a collision-limit estimate on ωB97M-V//PBE0-D3(BJ) predicts that the gas-phase reaction ScH3 → ScH2 + H (remark: not checked against measurements) has an upper bound on log10(k∞/s⁻¹) at 200 °C of -16.0, an upper bound on log10(k∞/s⁻¹) at 300 °C of -10.4 and an upper bound on log10(k∞/s⁻¹) at 400 °C of -6.4.
a collision-limit estimate on PBE0-D3(BJ) predicts that the gas-phase reaction BeMe2 → BeMe + Me (remark: not checked against measurements) has an upper bound on log10(k∞/s⁻¹) at 200 °C of -24.0, an upper bound on log10(k∞/s⁻¹) at 300 °C of -16.8 and an upper bound on log10(k∞/s⁻¹) at 400 °C of -11.7.
a collision-limit estimate on ωB97M-V//PBE0-D3(BJ) predicts that the gas-phase reaction B(tBu)Cl2 → BCl2 + tBu (remark: not checked against measurements) has an upper bound on log10(k∞/s⁻¹) at 200 °C of -25.4, an upper bound on log10(k∞/s⁻¹) at 300 °C of -17.5 and an upper bound on log10(k∞/s⁻¹) at 400 °C of -12.0.
a collision-limit estimate on ωB97M(2)//PBE0-D3(BJ) gives the gas-phase reaction SbH2Br → SbH2 + Br (remark: not checked against measurements) an upper bound on log10(k∞/s⁻¹) at 200 °C of -13.3, an upper bound on log10(k∞/s⁻¹) at 300 °C of -8.2 and an upper bound on log10(k∞/s⁻¹) at 400 °C of -4.7.